DFT results

* ZrCs₂O₃ (space group #63): r2SCAN+rVV10 elastic shear modulus 22 GPa, E-modulus 57 GPa
* PbPo(100) slab (space group #225), against: InP: band alignment (HSE06, as a correction to r2SCAN+rVV10) HSE06 conduction band offset relative to InP -0.01 eV, valence-band discontinuity ΔEv seen by holes from InP (HSE06 hybrid functional) -0.74 eV, lower of the HSE06 electron and hole injection barriers from InP -0.74 eV
* ScIr2Sn2 (space group Pmmn): r2SCAN+rVV10 average volume per atom 19.1 Å^3/atom
* CuGaTeS (space group Cc): r²SCAN mass density 5.38 g/cm3, E_hull (compound itself excluded from the hull) 40 meV atom⁻¹, atomisation energy per atom 3.48 eV atom⁻¹
* TiZr₂₆O₅₄ (space group #225), spin polarisation off: r²SCAN mass density 6.17 g/cm3, atomisation energy per atom 7.42 eV atom⁻¹
* Zr₈InPb₇O₂₄ (space group #1): B3LYP (remark: the magnetic order is undecided) net magnetic moment μ 0.03 Bohr magnetons per atom
* TiCu₂Te₃(201̄) slab (space group #12): r²SCAN NH₃ adsorption energy ΔE_ads in the molecular state from r2SCAN -0.90 eV
* SnSrS₃ (space group #62): r2SCAN+rVV10 ΔEf -1.34 eV atom⁻¹
* SrCsBr₃(101) slab (space group #62): r2SCAN+rVV10 specific surface energy 0.27 J/m2
* Ba2Zn(PO4)2 (space group P21/c): HSE06 calculated band gap Eg 6.39 eV
* AgCaAsO₄ (space group #63): r²SCAN net magnetic moment μ 0.00 Bohr magnetons per atom
* FeSiB(151) slab (space group #63), slab: large: RPBE RPBE ΔE_ads(*H) -0.05 eV
* Sn₇NiPb₂₄Te₃₂ (space group #160): r2SCAN+rVV10 elastic shear modulus 22 GPa, E-modulus 56 GPa
* Hf₂CaSrO₆ (space group #44): HSE06 calculated band gap Eg 5.76 eV
* ordered Sc₀.₂₅Al₀.₇₅N (space group #38): r2SCAN+rVV10 average volume per atom 11.4 Å^3/atom
* Pb₂SiO₆ (space group #72): r²SCAN net magnetic moment μ 0.00 Bohr magnetons per atom
* ScZr2Sb (space group Cmcm), (010) surface: r²SCAN specific surface energy 0.89 J/m2
* Fe₄MnHf(100) slab (space group #216): r²SCAN specific surface energy 2.35 J/m2
* NaBaCa (space group P4/nmm): r2SCAN+rVV10 bulk modulus B0 10 GPa
* Mg2RhCu3 (space group R-3m), (10-11) surface: r²SCAN specific surface energy 1.49 J/m2
* AlCoSc(100) slab (space group #38): RPBE (remark: on the Sc side of (100), next to Al, Co and Sc) DFT-RPBE energy of side-by-side N₂ dissociation products -1.98 eV
* Si2ON2 (space group Cmc21): r²SCAN self-trapped electron level depth 3.23 eV, self-trapping energy of the electron polaron 0.17 eV, self-trapping energy EST of an electron polaron on a metal or metalloid atom 0.00 eV
* PrFeCo4 (space group P-6m2): r²SCAN mass density 8.17 g/cm3, E_hull (compound itself excluded from the hull) 75 meV atom⁻¹, density of states at the Fermi level 0.66 per eV per atom
* FeMg₂BiO₆ (space group #146): HSE06 calculated direct gap Eg^dir 2.69 eV, calculated fundamental gap including spin–orbit effects 2.69 eV